DFT results

S at the O site near the interface of a-SiO2 on ML MoS2, 2.5 Å into the amorphous SiO2 from interface 2, at a site bonded to 2 Si, Fermi level at the VBM of monolayer MoS2, against orthorhombic S8 and O2 molecules; HSE06+D3(BJ) (remark: one site in one model; not checked against measurements); defect formation energy E_f for q = 0: 3.03 eV
SiH2CH3 on Ni/Si-terminated NiSi(111) with 5.2 preadsorbed CH3 per nm², cell cross-section 1.16 nm^2; r2SCAN+rVV10//rev-vdW-DF2 (remark: the same calculation in rev-vdW-DF2 missed its lab check on clean surfaces); formation energy w.r.t. CH4(g) + SiH4(g) + H2(g): -0.28 eV; weakening of adsorption relative to the clean surface (positive if weaker): 0.52 eV